Computed values

a substrate-free ZrO2 film 6 cation layers thick, cut parallel to the (100) plane of the antipolar Pbca crystal (both surfaces with 2 × (2 F in place of one O) per 27 Å² cell each, indexed to a 10.1 Å × 5.3 Å × 5.1 Å cell) was studied in r2SCAN+rVV10 (remark: not checked against measurements), where its mean bond length in cation layer 1 (counted from the surface, mean of both faces) equals 2.112 Å, its mean bond length in cation layer 2 (counted from the surface, mean of both faces) equals 2.145 Å and its mean bond length in cation layer 3 (counted from the surface, mean of both faces) equals 2.148 Å.

Within r2SCAN+rVV10, a free-standing (010) film of 6 cation layers cut from monoclinic (P21/c) HfO2 (bare) (remark: not checked against measurements) is found to have a mean bond length in cation layer 1 (counted from the surface, mean of both faces) of 2.078 Å, a mean bond length in cation layer 2 (counted from the surface, mean of both faces) of 2.128 Å and a mean bond length in cation layer 3 (counted from the surface, mean of both faces) of 2.118 Å.

Within r2SCAN+rVV10, a free-standing (100) slab of monoclinic (P21/c) Hf0.5Zr0.5O2 with 6 cation layers (alternating Hf and Zr planes, 2×1 supercell, clean surfaces) (remark: not checked against measurements) is found to have a mean bond length in cation layer 1 (counted from the surface, mean of both faces) of 2.078 Å, a mean bond length in cation layer 2 (counted from the surface, mean of both faces) of 2.130 Å and a mean bond length in cation layer 3 (counted from the surface, mean of both faces) of 2.135 Å.